* (100) K4H3F surface (I4/mmm, #139), film 13.7 angstroms in thickness: HSE06 surface energy 0.15 J/m2
* (110) pyrite palladium pernitride surface, film 3.4 angstroms in thickness: LDA (remark: doubtful: it includes the strain energy of another functional's geometry) surface energy 0.57 J/m2